Computed values

We ran r2SCAN on the (311) surface of PaN (space group Fm-3m) and found that its surface formation energy is 2.1 J/m².
When the (100) surface of Ba2LuSbO6 (space group Fm-3m) is calculated with r2SCAN, the surface formation energy is 1.2 J/m².
When a (11-21)-oriented surface of In9Co2Sr (space group P6/mmm) (without spin polarization) is calculated with r2SCAN, the surface formation energy is 0.8 J/m².
We ran r2SCAN+rVV10 on a (102)-oriented surface of GaAgTe2 (space group I-42d) and found that its surface formation energy is 0.4 J/m².
When a (111)-oriented surface of cubic Rb2Te is calculated with r2SCAN, the surface formation energy is 0.1 J/m².
We ran r2SCAN on a (011)-oriented surface of GaSiO3 (space group P1) and found that its surface formation energy is 0.5 J/m².
When a (001)-oriented surface of Zn2GeS4 (space group I-4) is calculated with r2SCAN, the surface formation energy is 0.6 J/m².
When a (111)-oriented surface of MnP-type PdGe is calculated with PBEsol, the surface formation energy is 1.2 J/m².
We ran r2SCAN+rVV10 on a (210)-oriented surface of InSb-I and found that its surface formation energy is 0.7 J/m².
When a (11-23)-oriented surface of Al3O7P (space group R3m) is calculated with r2SCAN, the surface formation energy is 1.8 J/m².
We ran r2SCAN+rVV10 on a (100)-oriented surface of In2MgGe2 (space group P4/mbm) (remark: perhaps lowered by a distortion) and found that its surface formation energy is 0.6 J/m².
We ran r2SCAN+rVV10 on the (001) surface of Ba2TeO5 (space group Pnma) and found that its surface formation energy is 0.7 J/m².
We ran r2SCAN on a (11-1)-oriented surface of BeCs2O2 (space group P2_1/c) and found that its surface formation energy is 0.3 J/m².
When the (001) surface of Ca2Pd3Sb4 (space group I4/mmm) is calculated with r2SCAN, the surface formation energy is 0.5 J/m².
We ran r2SCAN on a (013)-oriented surface of ZnGeAsP (space group I2_12_12_1) and found that its surface formation energy is 0.8 J/m².
We ran r2SCAN on a (101)-oriented surface of Al2BeS4 (space group I-4) (remark: may be polar) and found that its surface formation energy is 0.7 J/m².
When a (103)-oriented surface of AgPdHf4 (space group P4/mmm) is calculated with r2SCAN, the surface formation energy is 1.8 J/m².
We ran r2SCAN+rVV10 on a (021)-oriented surface of YGeTe4 (space group Cmc2_1) and found that its surface formation energy is 0.2 J/m².
We ran r2SCAN on the (121) surface of DyGaO3 (space group Pnma) and found that its surface formation energy is 1.5 J/m².
When a (0001)-oriented surface of Al7Mg6 (space group R-3m) is calculated with r2SCAN, the surface formation energy is 0.8 J/m².
We ran r2SCAN on a (10-14)-oriented surface of Zr3Hf2N4 (space group P-3m1) and found that its surface formation energy is 1.8 J/m².
We ran r2SCAN on a (110)-oriented surface of Al3Zn (space group Pm-3m) and found that its surface formation energy is 1.0 J/m².
When a (001)-oriented surface of V2Ca2O7 (space group P-1) is calculated with r2SCAN+rVV10, the surface formation energy is 0.7 J/m².
We ran r2SCAN on a (511)-oriented surface of pyrite CuS2 and found that its surface formation energy is 0.4 J/m².
When a (210)-oriented surface of Tc2MoTi (space group Fm-3m) is calculated with r2SCAN, the surface formation energy is 3.3 J/m².
When the (211) surface of Ca3Pb2Ga2SiO12 (space group I41/acd) is calculated with r2SCAN (remark: may be polar), the surface formation energy is 1.5 J/m².
We ran r2SCAN+rVV10 on a (100)-oriented surface of Bi2In5Te (space group I4/mcm) and found that its surface formation energy is 0.5 J/m².
When the (310) surface of Y2ZnO4 (space group Fd-3m) is calculated with r2SCAN, the surface formation energy is 1.0 J/m².
When a (0001)-oriented surface of Ni2NbScGe2 (space group R3m) (without spin polarization) is calculated with r2SCAN (remark: may be polar), the surface formation energy is 1.8 J/m².
We ran r2SCAN on the (100) surface of Sr2ScGaO5 (space group Ima2) (remark: perhaps lowered by a distortion) and found that its surface formation energy is 1.3 J/m².
We ran r2SCAN on a (001)-oriented surface of Ga3RhCa3 (space group Imm2) and found that its surface formation energy is 0.5 J/m².
We ran r2SCAN on a (20-21)-oriented surface of GaMgTm (space group P-62m) and found that its surface formation energy is 1.3 J/m².